When ordered Mg0.5Zn0.5S [R3m] is calculated with TASK, the calculated band-gap energy is 4.17 eV.